HSE06 (partly with r2SCAN force constants) + T-matrix run on 3C-silicon carbide (No. 216), Ga_C, charge +1, 2 unpaired electrons (remark: not checked against measurements; the defect's scattering is probably a little low; a charged defect's resonance can depend on the cell's size; leaves out scattering by the defect's spin or reorientation; rough, as its electronic state depends on the k-points) finished: lowest resonant phonon-scattering frequency (sharp or broad, from the scattering phase shifts) = 4.0 THz